DFT results

1. cubic In2O3, Cr incorporated on the In sublattice, charge +1, spin 1, on the In site with 6 O at a mean 2.19 Å, about C2 symmetry, nucleus: In with 6 O at 2.13 to 2.26 Å, 3.33 Å from the atom with the most spin, mean of 2 alike: r2SCAN on HSE06 geometries (remark: the sign means little, as η is near 1) quadrupole coupling eQVzz/h of ¹¹⁵In 92.7 MHz
2. monoclinic InGaZnO4 (P2/m), pair made of N incorporated on the O sublattice and Li incorporated on the Zn sublattice, Ga and Zn ordered in rows, charge +1, spin 1/2, on the O site with 2 Ga and 2 Zn at a mean 2.03 Å, about C1 symmetry, nucleus: In with 6 O at 2.09 to 2.28 Å, 3.02 Å from the atom with the most spin: r2SCAN on HSE06 geometries (remark: this charge is never the stable one) quadrupole coupling eQVzz/h of ¹¹⁵In 121 MHz, net spin on the atom (in its Voronoi cell) 0.000 electrons